Simulation summary

compound & space group & theory & result \\
\hline
Zr5NiBa24O36 & P-3, #147 & DFT (r2SCAN) & density ρ 6.08 g cm⁻³; decomposition energy (negative if stable) 54 meV/atom; E_coh 5.77 eV/atom \\
YNa5O4 & Pmmn, #59 & r2SCAN+rVV10 & density ρ 2.81 g cm⁻³; decomposition energy (negative if stable) 90 meV/atom; E_coh 4.12 eV/atom \\
ScHfAlSi2 & Imm2 & DFT (r2SCAN) & density ρ 6.01 g cm⁻³; decomposition energy (negative if stable) -11 meV/atom; E_coh 5.39 eV/atom; electronic DOS g(EF) 0.25 per eV per atom \\
Ir7Co24MgSc16 & C2/m, #12 & DFT (r2SCAN) & density ρ 8.37 g cm⁻³; decomposition energy (negative if stable) 50 meV/atom; E_coh 5.22 eV/atom; electronic DOS g(EF) 0.63 per eV per atom \\
LiBiO2 & P4/nmm & rev-vdW-DF2 & density ρ 7.35 g cm⁻³; decomposition energy (negative if stable) 41 meV/atom \\
Na2Mg(SO3)2·2H2O & P-1, #2 & r2SCAN+rVV10 & density ρ 2.36 g cm⁻³; decomposition energy (negative if stable) 54 meV/atom; E_coh 4.14 eV/atom \\
PtFeSb4 & P2/m, #10 & DFT (r2SCAN) & density ρ 9.15 g cm⁻³; decomposition energy (negative if stable) 52 meV/atom; E_coh 3.64 eV/atom; electronic DOS g(EF) 0.23 per eV per atom \\
Tl2Zr5C3 & R-3m, #166 & DFT (r2SCAN) & density ρ 8.57 g cm⁻³; decomposition energy (negative if stable) 0 meV/atom; E_coh 6.37 eV/atom; electronic DOS g(EF) 0.27 per eV per atom \\